Calculated properties

Within LAK on r2SCAN geometries, a Ga atom (bonded to 4 O and 1 H; to 5 O without the defect; 2.02 Å from the defect) at an O vacancy holding two H (charge +2; as one H on metal and a hydroxyl; the missing O was bonded to 3 Ga; nearest metals Ga at 1.8 Å, Ga at 2.1 Å, Ga at 2.1 Å, Ga at 3.1 Å and Ga at 3.6 Å) in amorphous InGaO_x (In/Ga = 1/5) (remark: such values missed their lab check; a learned potential made the glass) is found to have a nuclear quadrupole coupling constant C_Q of ⁷¹Ga of -29.0 MHz.
A Ga atom (bonded to 4 O; 3.04 Å from the defect) at interstitial H (charge -1; as H on metal; nearest metals Ga at 1.6 Å, Zn at 1.9 Å, Ga at 3.0 Å, Ga at 3.3 Å and Ga at 3.6 Å) in amorphous GaZnO_x (Ga/Zn = 2/1) was studied in HSE06 on r2SCAN geometries (remark: such values missed their lab check; a learned potential made the glass; usually not the lowest form at this charge; includes a lasting rearrangement of the glass), where its nuclear quadrupole coupling constant C_Q of ⁷¹Ga equals -13.2 MHz.
Within HSE06 on r2SCAN geometries, a Ga atom (with a share of the trapped electrons; neighbours O at 1.90, 1.95 and 1.97 Å; nearest metal Ga at 2.46 Å; 1.67 Å from the defect) at an O vacancy (charge 0; the missing O was bonded to 3 Ga; nearest metals Ga at 1.4 Å, Ga at 1.7 Å, Ga at 2.0 Å, Ga at 3.3 Å and Ga at 3.7 Å) in amorphous oxide with a metal composition of In:Ga:Zn = 1:4:1 (remark: such values missed their lab check; a learned potential made the glass; includes a lasting rearrangement of the glass) is found to have a nuclear quadrupole coupling constant C_Q of ⁷¹Ga of -27.7 MHz and a quadrupolar asymmetry parameter ηQ of 0.86.
Within r2SCAN, a Ga atom (bonded to 4 O; 2.75 Å from the defect) (the higher in coupling of 2 such) at interstitial H (charge -1; as a hydroxyl; nearest metals Zn at 2.2 Å, Ga at 2.6 Å, Ga at 2.7 Å, Ga at 2.8 Å and Ga at 2.9 Å) in amorphous GaZnO_x (Ga/Zn = 5/1) (remark: such values missed their lab check; a learned potential made the glass; metals trap two of the electrons; includes a lasting rearrangement of the glass) is found to have a nuclear quadrupole coupling constant C_Q of ⁷¹Ga of 18.3 MHz and a quadrupolar asymmetry parameter ηQ of 0.29.